Calculated properties

PBEsol run on orthorhombic dicobalt silicide, gallium substituting for cobalt (site 2 of 2), substitution level 1/16 finished: lattice constant a = 4.872 Å, lattice constant b = 3.662 Å, lattice constant c = 7.049 Å, mean distance from the doped site to its 13 nearest neighbours = 2.543 Å, change in volume per atom = 2.226 %
MACE-MPA-0 (machine-learned potential) run on RbLi₂AcBi₂ (P-3m1) finished: formation energy = -0.67 eV per atom